DFT results

orthorhombic Ag5SiO4 in Pnnm | r²SCANh | volume per atom 14.1 A^3/atom
tetragonal CaHfN2 in P4_32_12 | r2SCAN | volume per atom 13.4 A^3/atom